Simulation summary

F_i defect in amorphous In-Zn oxide, cation ratio In:Zn = 1:3 (charge state -1, fluoride ion, F–Zn bond lengths 2.03 and 2.05 Å) was studied in r²SCAN (remark: a learned potential made the glass), where its maximum harmonic wavenumber ν̃_max of the defect atoms, host held fixed equals 342 cm-1 and its Bader charge of that F equals -0.80 e.
Within r²SCAN, F_i defect in amorphous In-Ga oxide, cation ratio In:Ga = 2:1 (fluorine incorporated as fluoride, bridging gallium (1.98 Å) and indium (2.26 Å), defect charge -1) (remark: a learned potential made the glass) is found to have a maximum harmonic wavenumber ν̃_max of the defect atoms, host held fixed of 356 cm-1 and a Bader charge of that F of -0.80 e.
N on O's site in amorphous In-Ga oxide (In:Ga = 1:5) (charge -1, as a nitride ion, with N bonded to Ga at 1.88 Å, Ga at 1.97 Å, Ga at 1.99 Å, Ga at 2.03 Å) was studied in r²SCAN (remark: a learned potential made the glass), where its maximum harmonic wavenumber ν̃_max of the defect atoms, host held fixed equals 704 cm-1 and its Bader charge of that N equals -1.60 e.
O_i defect in amorphous Ga-Zn oxide, cation ratio Ga:Zn = 2:1 (charge -2, as an oxide ion, with O bonded to Ga at 1.83 Å, Zn at 1.96 Å, Ga at 2.00 Å) was studied in r²SCAN (remark: a learned potential made the glass), where its maximum harmonic wavenumber ν̃_max of the defect atoms, host held fixed equals 690 cm-1 and its Bader charge of that O equals -1.32 e.